Simulation summary

r²SCAN+rVV10 gives the reaction HfCl4 → HfCl3* + Cl* at a full inhibitor layer of acetylacetone (enol) (bound by Hacac → C5H7O2* + ½ H2; 2.7 per nm²), less one molecule per cell, on clean Cu(111) (simulation cell cross-section 1.48 nm²) a reacting Hf-Cl distance at the transition state of 3.02 Å and a reacting Cl-Cu distance at the transition state of 2.40 Å.